| Formula | Space group | Functional | Interband ε2 (3 eV) | Interband ε2 (5 eV) |
|---|---|---|---|---|
| tetragonal In₈AuSr₂ | #123 | r2SCAN | 7.4 | 3.5 |